Computed values

r2SCAN on HSE06 geometries predicts that N on O's site next to interstitial Ga in beta-Ga2O3 (C2/m) (charge +1, spin 1/2, on the O site with 3 Ga at a mean 1.87 Å, about Cs symmetry, nucleus: O with 3 Ga at 1.81 to 1.94 Å, 4.41 Å from the atom with the most spin, mean of 4 alike) (remark: this charge is never the stable one; in a test radical the isotropic part was over 25% off the all-electron value) has a ¹⁷O isotropic hyperfine coupling constant of -6.29 MHz and an axial component of the ¹⁷O hyperfine tensor, (A∥ − A$_{iso}$)/2 of -0.39 MHz. r2SCAN with HSE06 band edges + a polaron self-interaction correction gives a Na dopant on an Al site in Al$_7$BN$_8$ (Cm, #8) (chemically ordered alloy, 4b site, 4 N neighbors, mean bond length 1.90 Å) (remark: a lower state may be missing; such peaks were too low in GaN) an E$_{em}$ (radiative e⁻ capture, initial charge -1) of 2.07 eV. DD-r2SCAN gives a Ca dopant on a Ga site next to a Sn dopant on a Ga site in wurtzite gallium mononitride (P6$_3$mc, #186) (lowest-energy structure taken separately for each charge) (remark: not checked against measurements) an Ω$_{rel}$ at q = 0 of 17.1 Å3, a strain derivative of the formation energy in charge state 0 under tensile biaxial strain in the (001) plane of -401 meV/%, a strain derivative of the defect formation energy for uniaxial stress along [100] (tensile strain positive), charge state 0, minimum over defect orientations of -137 meV/% and a strain derivative of the defect formation energy for uniaxial stress along [100] (tensile strain positive), charge state 0, maximum over defect orientations of -134 meV/%. PBEsol on r2SCAN+rVV10 geometries predicts that an isolated slab with 6 metal-atom layers built from bulk ferroelectric Pca21 Hf$_{0.5}$Zr$_{0.5}$O$_2$ in the (010) orientation (polar axis c, Hf and Zr in alternate planes, 2×1 cell, bare, doped with 1 La for Hf and 1 interstitial H per 53 Å² cell, dopants in the second cation layer) (remark: the same calculation in r2SCAN+rVV10 missed its lab check; the doped film is only metastable with the dopants in the middle; includes a lasting rearrangement of the host with the dopants in the middle) has an E$_{seg}$(La) relative to mid-slab sites (negative if the segregated site is preferred) of -0.479 eV per La. r2SCAN+rVV10//rev-vdW-DF2 predicts that Al(CH$_3$)$_2$I on the Al/Cu-terminated η2-CuAl(001) surface, with a the longest and b the shortest cell axis (remark: the same calculation in rev-vdW-DF2 missed its lab check) has an adsorbate binding energy (negative = attractive) of -1.89 eV and a formation energy ΔE$_f$ with respect to solid aluminum and gaseous CH$_4$, HI and H$_2$ of -1.56 eV. optB88-vdW//rev-vdW-DF2 predicts that CH$_3$CHOH adsorbed on (110)-oriented molybdenum after prior adsorption of 2.3 C₅H₅ groups per nm² (lateral cell area: 1.75 nm²) (remark: the same calculation in rev-vdW-DF2 missed its lab check on clean surfaces) has a formation energy w.r.t. CH$_4$(g) + H$_2$O(g) + H$_2$(g) of 1.10 eV. rev-vdW-DF2 predicts that a layer of atomic F on the Al-terminated γ-TiAl(110) surface (indices of the four-atom cell, 10.2 F atoms/nm²) (remark: this method missed its lab check on pure metals) has an E$_{ads}$ per F atom vs. gas-phase HF − ½ H$_2$, negative when exothermic of -1.76 eV. G0W0@ωB97X-D3(BJ)//ωB97X-D3(BJ) predicts that gaseous PtF (name: platinum monofluoride) (remark: not checked against measurements) has an ionization energy of occupied level 1, counted from the highest, degenerate levels grouped of 9.8 eV, an ionization energy of occupied level 2, counted from the highest, degenerate levels grouped of 10.0 eV, an ionization energy of occupied level 3, counted from the highest, degenerate levels grouped of 10.1 eV, an ionization energy of occupied level 4, counted from the highest, degenerate levels grouped of 10.2 eV, an ionization energy of occupied level 5, counted from the highest, degenerate levels grouped of 10.6 eV and an ionization energy of occupied level 6, counted from the highest, degenerate levels grouped of 13.8 eV.